| Crystal | Symmetry | Case | Theory | Remark | Result |
|---|---|---|---|---|---|
| Pd<sub>5</sub>SnTe<sub>2</sub> | I4/mmm, tetragonal | sheet, 1 layer | optB88-vdW | - | N(E) within ~0.2 eV of E<sub>F</sub> 0.425 states/eV per atom |
| Mg3Au2In2Ge2 | Cm | - | r²SCAN | doubtful: it includes the strain energy of another functional's geometry | E<sub>form</sub> -0.23 eV atom⁻¹ |
| Ag<sub>6</sub>Cu | R-3, rhombohedral | - | DFT-LDA | doubtful: it includes the strain energy of another functional's geometry | E<sub>form</sub> 0.08 eV atom⁻¹ |
| CdZn<sub>2</sub>Se<sub>3</sub>(10-10) surface | P31m, trigonal | 6.1 Å film | HSE | - | theoretical minimum direct band gap 2.863 eV |
| K2AgCoH6 | P-3m1 | (11-20) surface, 8.4 Å film | GGA-PBEsol | - | E<sub>vac</sub> − E<sub>VBM</sub> 3.56 eV |
| ordered Ba<sub>0.75</sub>Ca<sub>0.25</sub>MgPH | I4mm, tetragonal | - | PET-OMat-S (machine-learned potential) | - | v<sub>t</sub> (polycrystal) 2.655 km/s; elastic Debye temperature θ<sub>D</sub> 316.4 K |
| Ni3AgSn2Bi | Cm | (010) surface, 10.4 Å film | r2SCAN+rVV10 | - | N(E) within ~0.2 eV of E<sub>F</sub> 0.625 states/eV per atom |
| WSe2 | - | In substituting for W in a sheet, 1 in 12 | r²SCAN | - | E<sub>vac</sub> − E<sub>VBM</sub> 5.14 eV |
| Ca<sub>2</sub>GaSi(010) surface | Amm2, orthorhombic | 8.8 Å film | vdW-DF-cx | - | E<sub>vac</sub> − E<sub>F</sub> 2.28 eV |
| V2Rh3 | Immm | (001) surface, 20.6 Å film | HSEsol | - | theoretical bandgap 0.00 eV |
| Y<sub>2</sub>Ir<sub>3</sub>CoGa<sub>4</sub> | P-4m2, tetragonal | neutral Ga monovacancy (site 3 of 3), 30-atom cell | r²SCAN | - | average outward relaxation of the first-neighbor shell around the defect -0.467 angstrom; maximum atomic displacement in the host lattice 0.730 angstrom |
| SrNiGe2 | R-3m | - | HSE | doubtful: it includes the strain energy of another functional's geometry | E<sub>form</sub> -0.53 eV atom⁻¹ |
| MgLaCu2Al | I-4m2 | (100) surface, 4.1 Å film | TM | doubtful | N(E) within ~0.2 eV of E<sub>F</sub> 0.967 states/eV per atom |
| In<sub>3</sub>Bi<sub>3</sub>Se<sub>3</sub>S<sub>5</sub> | P1, triclinic | - | DFT-LDA | - | N(E) within ~0.4 eV of E<sub>F</sub> 0.235 states/eV per atom |
| ordered FeGa<sub>0.5</sub>Al<sub>0.5</sub> | Pm-3m, cubic | neutral Al monovacancy (site 2 of 2), 32-atom cell | r²SCAN | - | N(E) within ~0.4 eV of E<sub>F</sub> 0.714 states/eV per atom; spin polarization around the Fermi energy -52.49 %; max. atomic spin moment m<sub>s</sub> 2.778 μB |
| RaB2SnO6 | R-3 | Zr substituting for Sn, 1 in 7 | HSE | - | unit cell dimension a 5.090 angstrom; c-axis lattice parameter 17.92 angstrom; doped-site bond distance d<sub>avg</sub>, averaged over the 6 nearest neighbours 2.081 angstrom; per-atom volume change ΔV/V<sub>0</sub> 0.191 % |
| Ru<sub>3</sub>PtGeSi<sub>3</sub> | P4mm, tetragonal | - | MACE-MPA-0 (machine-learned potential) | without LO-TO splitting | highest optical phonon frequency at Γ 360 cm⁻¹ |
| ordered MnAl<sub>1.5</sub>Ga<sub>1.5</sub> | C222, orthorhombic | - | r²SCAN | - | E<sub>form</sub> -0.14 eV atom⁻¹ |
| Nb<sub>2</sub>MoSi<sub>2</sub> | P4/mbm, tetragonal | - | SCAN | doubtful: it includes the strain energy of another functional's geometry | E<sub>form</sub> -0.54 eV atom⁻¹ |
| TiVRuSn | F-43m | (110) surface, 6.7 Å film | HSE | - | net magnetic moment μ 0.75 μB/atom |
| Ta<sub>4</sub>Co<sub>7</sub>IrAl<sub>4</sub> | Fd-3m, cubic | far pair | HSE | - | N(E) within ~0.4 eV of E<sub>F</sub> 0.132 states/eV per atom; spin polarization around the Fermi energy 90.10 %; total spin moment per cell 16 μB; max. atomic spin moment m<sub>s</sub> 1.501 μB |
| Nb2PdSi2 | P4/mbm | Ti substituting for Nb, 1 in 12 | r2SCAN+SOC | - | N(E) within ~0.4 eV of E<sub>F</sub> 0.525 states/eV per atom |
| Sc2IrPt3 | R-3m | - | r²SCAN | - | calculated density 13.99 g cm⁻³; mean distance to the closest neighbouring atom 2.774 angstrom; unit cell dimension a 5.241 angstrom; c-axis lattice parameter 12.99 angstrom; mean bond length at the Pt site for 6-fold coordination 2.627 angstrom |
| 2H-CrS<sub>2</sub> | - | neutral S monovacancy, 24-atom cell | rVV10 | doubtful: the moment doesn't fit the electron count, so bands are partly filled on this k-mesh | total spin moment per cell 2.125 μB; max. atomic spin moment m<sub>s</sub> 0.972 μB |
| ordered Hf<sub>0.2</sub>Ti<sub>0.8</sub>C(001) surface | I4/m, tetragonal | 8.7 Å film | GGA-PBEsol | - | N(E) within ~0.2 eV of E<sub>F</sub> 0.204 states/eV per atom |
| YAu<sub>4</sub>(100) surface | C2/m, monoclinic | 10.0 Å film | GGA-PBEsol | - | N(E) within ~0.2 eV of E<sub>F</sub> 0.394 states/eV per atom |
| TaPt(110) surface | Cmcm, orthorhombic | 5.4 Å film | EAM (force field) | - | surface energy 2.06 J/m2 |
| TaNb<sub>6</sub> | I4/mmm, tetragonal | neutral Ta on the Nb site (site 2 of 3), 35-atom cell, Ta-rich | r2SCAN+SOC | - | formation energy -0.01 eV |
| Al<sub>13</sub>Ge<sub>2</sub>P<sub>10</sub>Sb<sub>5</sub> | C2, monoclinic | far pair | HISS | doubtful: it includes the strain energy of another functional's geometry | binding energy E<sub>b</sub> of the defect pair (negative for attraction) -0.247 eV |
| MgCd4S2Se3 | Cm | neutral S vacancy (next to 4 Cd), 30-atom cell, from the pure elements | PET-OMat-S (machine-learned potential) | - | formation energy 2.66 eV |
| ordered Cs<sub>0.5</sub>Rb<sub>0.5</sub>YSe<sub>2</sub>(11-20) surface | P-6m2, hexagonal | 4.2 Å film | HSE | - | theoretical bandgap 3.49 eV |
| Y<sub>3</sub>ScIn<sub>4</sub> | P4/mmm, tetragonal | neutral In monovacancy (8-fold site), 32-atom cell, from the pure elements | r2SCAN+SOC | doubtful: it includes the strain energy of another functional's geometry | formation energy 1.40 eV |